Computed values

compound & symmetry & theory & calculated VBM–CBM gap [eV] \\
\hline
TaHfAlO6 & P4_2nm, no. 102 & hybrid DFT (HSE06) & 4.40 \\